{"formula": "aqueous HF + H3O⁺ + Ge(OH)3-SiH3 (SiGe cluster model), intermediate of Ge-Si bond cleavage", "case": "3 further explicit waters, etchant at 1 mol/L, its parts already together, associative path; at this point: adduct", "xc": "B3LYP-D4/C-PCM", "r(Ge–Si_leaving) [Å]": 2.394, "new-bond length d(Ge–F) [Å]": 1.847, "angle between the newly formed bond and the leaving-group bond [°]": 97}
{"formula": "first intermediate in the aqueous oxidation of the Ge-Si bond of GeH(OH)2-SiH3 (a cluster model of SiGe) by H2O2 with HCl", "case": "3 further explicit waters, etchant at 1 mol/L, its parts already together, multistep oxidation; at this point: with the bond whole", "xc": "B3LYP-D4/C-PCM", "r(Ge–Si_leaving) [Å]": 2.807}
{"formula": "the fourth transition state in the aqueous oxidation of the Ge-Si bond of Ge(SiH3)F2-SiH3 (a cluster model of SiGe) by HO2⁻", "case": "3 further explicit waters, etchant at 1 mol/L, multistep oxidation; at this point: Ge-O forms and O-O breaks", "xc": "B3LYP-D4/C-PCM", "r(Ge–Si_leaving) [Å]": 4.718, "imaginary frequency (absolute value) [cm-1]": 424, "d(Ge–O) of the forming bond [Å]": 2.620, "entering group–reaction centre–leaving group angle [°]": 24}